Within DFT (PBEsol), CaF2 (Fm-3m) (at 5 GPa) is found to have an electron band mass of 0.55 m_0.
Within DFT (PBEsol), rock-salt RbF (Fm-3m) is found to have an electron band mass of 0.47 m_0.